AgCuCoSn (Pmmm), applied [010]–[100] shear of +3% by SG4 → density of electronic states g(E) within roughly 0.2 eV on either side of the Fermi level 0.643 states/eV per atom, mean magnitude of the group velocity on the Fermi surface 3.644 10⁵ m/s, energy relative to the unstrained structure 3.875 meV/atom, shear stress 2.872 GPa
LaAgIn₅ (P4/mmm) by PBEsol → bulk modulus B 60 GPa
AlGaN₂ (P3m1), P3m1 site ordering, fraction of unlike pairs = 12% by r2SCAN → V/N 10.9 Å^3/atom
Pd₃AgCu₄In₄ (P3m1) by PBEsol → density of electronic states g(E) within roughly 0.4 eV on either side of the Fermi level 0.332 states/eV per atom
LaNiNb2O7Br (P4/mmm) by v2-sregTM → density of electronic states g(E) within roughly 0.4 eV on either side of the Fermi level 0.149 states/eV per atom
PtAgCu2 (Pmm2) by r2SCAN+rVV10 → density of electronic states g(E) within roughly 0.2 eV on either side of the Fermi level 0.347 states/eV per atom
YTa₇O₁₉ (P6̄c2), +0.5% isotropic strain within the (0001) plane by r2SCAN (remark: without LO-TO splitting) → highest-frequency Γ mode without LO–TO splitting 991 cm-1
Mn₅Co (P6̄2m) by LDA → density of electronic states g(E) within roughly 0.2 eV on either side of the Fermi level 1.210 states/eV per atom
BeCN₂ (I4̄2d) by HSE06 → a-axis lattice constant 7.758 angstrom, length of lattice vector c 5.030 angstrom, ρ 2.152 g cm⁻³, mean nearest-neighbour distance 1.344 angstrom, shortest C–neighbor distance in the first coordination shell 1.218 angstrom, first-shell C bond distance (max.) 1.218 angstrom
Co₄Si (I4/m), collinear AFM, moments changing sign from one (001) plane to the next by HSE06 (remark: doubtful: it includes the strain energy of another functional's geometry) → E − E(FM start) 381.8 meV per Co atom
K2HgTiSe4 (I-42m) by TPSS → effective mass of electrons 2.04 m₀
Pd₇Sn (Fm3̄m) by SCAN → theoretical band gap 0.00 eV
Mg₂HgS₂Te (Cmc2₁) by CAM-B3LYP → theoretical direct gap E_g,dir 5.130 eV
Mg₄Zn₂Se₅Te (P3m1) by PET-MAD-S 1.6 (machine-learned potential) → formation energy -1.18 eV atom⁻¹
CsMn4O5F (P-4m2) by PBE+U → formation energy -1.83 eV atom⁻¹
Pt₃Si₄ (C2/m) by MACE-MPA-0 (machine-learned potential) → bulk modulus B 170 GPa
KAlSe2 (I4/mcm) by revTPSS → lowest photon energy hν with α ≥ 10 μm⁻¹ 3.985 eV, spectral reflectance at 589 nm 17.30 %, real refractive index (589 nm) 2.425, 589 nm extinction coefficient 0.000, real refractive index (193 nm) 2.043, 193 nm extinction coefficient 2.099
AsSb₅ (Cm), -0.8% isotropic strain within the (001) plane by r2SCAN+D3(BJ) → a-axis lattice constant 12.00 angstrom, lattice constant b 4.078 angstrom, length of lattice vector c 8.773 angstrom, ρ 6.021 g cm⁻³, mean nearest-neighbour distance 2.769 angstrom, shortest As–neighbor distance in the first coordination shell 2.669 angstrom
Ni₃Ir₂PtCu₉ (Cm) by r2SCAN → density of electronic states g(E) within roughly 0.4 eV on either side of the Fermi level 0.560 states/eV per atom, spin polarization near the Fermi level -28.87 %, largest on-site spin moment 0.798 Bohr magnetons
4H-SiC (P6₃mc) by HSE06 → stiffness matrix element C33 581.6 GPa, stiffness matrix element C44 172.3 GPa, ν_H 0.163, Vickers hardness predicted by an empirical model 30.58 GPa, isotropic aggregate V_P 12.46 km s⁻¹, v_t (polycrystal) 7.901 km s⁻¹; vs experiment: C33 = 553 GPa (4H, 300 K), C44 = 163 GPa (4H, 300 K), Poisson's ratio = 0.14 (4H), Knoop hardness = 24.47 GPa (4-layer polytype, ceramic, 300 g load, mixed 4H/6H, powder with 0.22 wt% O), longitudinal speed of sound = 13.5 km/s (4H); SiC (phase not stated): transverse speed of sound = 7750 m/s (ceramic, ultrasonic pulse-echo)
Ag₂CdGeTe₃S (P1), P1 site ordering, fraction of unlike pairs = 50% by PET-OMat-S (machine-learned potential) → ΔE relative to the P1 ordered structure (67% unlike pairs) 6.739 meV/atom
RuAgCo (Pmm2) by r2SCAN → spectral reflectance at 589 nm 67.24 %, real refractive index (589 nm) 3.372, real refractive index (193 nm) 1.049
Ba₂FeF₆ (I4/mmm) by mBEEF → magnetization M 0.44 μB/atom
RbAuF₆ (R3̄) by DD-RSH-CAM → theoretical direct gap E_g,dir 8.583 eV